## InGaZnO$_4$ in the amorphous state, Zn atom (bonded to 4 O and 1 H; to 5 O without the defect; 1.94 Å from the defect) at an O vacancy holding one H (charge +1; as H on metal; the missing O was bonded to 1 In, 1 Ga and 2 Zn; nearest metals Ga at 1.9 Å, Zn at 2.3 Å, Zn at 2.4 Å, In at 2.5 Å and Zn at 3.2 Å)
HSE06 on r2SCAN geometries results
remark: such values missed their lab check; a learned potential made the glass
quadrupole coupling C_Q of ⁶⁷Zn: -23.0 MHz